1. Fr2HCl (space group No. 166), Ba dopant on a Fr site (Ba_Fr), 1 out of 14: r²SCAN+D3(BJ)-ATM (remark: doubtful: the moment doesn't fit the electron count, so bands are partly filled on this k-mesh) net spin magnetic moment per cell 0.750 μB, highest spin moment of any atom 0.020 μB
2. Ti5Te4 (space group No. 87), (1 1 0) surface plane, 14.3 Å thick: r²SCAN calculated electronic band gap 0.00 eV
3. Y2Cu2GeSn (space group No. 156), neutral vacant Sn site (Va_Sn), 24 atoms/cell: HSE electronic DOS in a window of about ±0.4 eV centered on the Fermi energy 0.289 states/eV per atom
4. L12 CrPt3 (space group Pm-3m), Ca substituting for Cr, 1 in 8: r²SCAN (remark: doubtful) net spin magnetic moment per cell 20.96 μB
5. Ti3Se4 (space group No. 12), (0 1 0) surface plane, 8.7 Å thick: optB88-vdW (remark: doubtful: it includes the strain energy of another functional's geometry) specific surface energy 0.90 J m-2
6. Y7TaIr6Au2 (space group No. 139), intermediate pair: SevenNet-l3i5 (machine-learned potential) pair interaction energy (negative = attractive) 0.055 eV
7. LiZn2GaSe4 (space group No. 121): HSE atomic volume 23.1 Å³ per atom
8. Ag2Al6AsP3Te4 (space group Fmm2): HSE hole effective mass (harmonic mean over directions) 0.619 m0, energy relative to the composition-weighted average of AgAl3As2Te2 and AgAl3P2Te2 in their P-4m2 forms 0.943 meV per atom
9. La5As4S (space group Fmmm), Al substituting for As (site 1 of 2), 1 in 12: GGA-PBEsol electronic DOS in a window of about ±0.4 eV centered on the Fermi energy 0.318 states/eV per atom
10. Cd4HgS3Te2 (space group No. 8), (0 1 0) surface plane, 6.5 Å thick: HISS calculated electronic band gap 2.61 eV
11. PdAu2Cu2Zn2 (space group No. 12), (0 0 1) surface plane, 18.8 Å thick: vdW-DF3-opt2 (remark: doubtful: it includes the strain energy of another functional's geometry) specific surface energy 1.49 J m-2
12. rock-salt MgSe (space group No. 225), Sn dopant on a Se site (Sn_Se), 1 out of 27: r²SCAN (remark: doubtful) substitution energy 5.16 eV
13. Cs2MoF6 (space group P-3m1), Ba substituting for Cs, 1 in 6: rVV10 (remark: doubtful: it includes the strain energy of another functional's geometry) substitution energy -2.29 eV
14. SrAuAs (space group No. 194), (11-20) surface plane, 4.5 Å thick: r²SCAN specific surface energy 0.82 J m-2
15. InGaAl2P4 (space group No. 38): HSE calculated largest eigenvalue gap in the neighborhood of the Fermi level 2.156 eV, calculated HOMO-LUMO gap 2.156 eV
16. Ti3Ir2CuGaAl2 (space group No. 38), (0 1 0) surface plane, 18.6 Å thick: HSE12s E_vac − EF 4.47 eV